Formula & Space group & System & Method & Result \\
\hline
Pd$_6$InSb & P-6m2 & - & PBEsol & electronic DOS in a window of about ±0.2 eV centered on the Fermi energy 0.381 states/eV per atom; Voigt–Reuss–Hill shear modulus 48.01 GPa; aggregate Young's modulus Y (VRH) 132.1 GPa; second-order elastic constant C$_{11}$ 261.5 GPa; second-order elastic constant C$_{12}$ 138.0 GPa; second-order elastic constant C$_{13}$ 127.1 GPa \\
Al$_5$P$_4$As & I-4m2 & -3.6% uniaxial strain along [100] & r²SCAN & energy relative to the unstrained structure 12.09 meV atom⁻¹; σ$_{uniaxial}$ (tensile > 0) -5.197 GPa \\
Mg$_3$Hg$_3$Se$_5$Te & P3m1 & - & vdW-DF3-opt1 & formation energy per atom -0.67 eV per atom \\
AsNO & I2$_1$2$_1$2$_1$ & on the lattice of PNO & HSE06 & computed lowest direct band-gap energy E$_{dir}$ 4.857 eV \\